DFT results

tetragonal Ta7Ni [I4/mmm, tetragonal], pressure: 1.5 GPa
functional: LDA
N(E) within ~0.2 eV of E_F: 0.742 states/eV per atom